DFT results

Compound	Case	Method	Average transverse stress at the maximum normal stress, tensile positive [GPa]
defect-free fcc Cu	pure uniaxial strain normal to (551) at 0 K, in the smallest cell, which cannot slip	r²SCAN	15.5